Simulation summary

Formula	Symmetry	Theory	Result
Fe2(S2)(SO4)2·22H2O	P-1	r²SCAN+rVV10	FM stabilisation energy against the most favourable competing order -68 meV per magnetic atom
Ag2MgO2	P41212	PET-MAD, harmonic, on a structure that the potential relaxed and DFT didn't	minimum optical mode frequency at Γ from a machine-learning force field (MLFF, imaginary modes negative) 50 cm⁻¹; ω_max(Γ) (MLIP, no LO-TO splitting) 576 cm⁻¹; lowest phonon frequency at cell-doubling wavevectors from a machine-learning potential (negative if imaginary) 47 cm⁻¹; largest imaginary phonon frequency from a machine-learning potential (given as negative, 0 if none) 0 cm⁻¹; highest phonon wavenumber calculated with a machine-learning force field 587 cm⁻¹; average phonon frequency from a machine-learning interatomic potential 275 cm⁻¹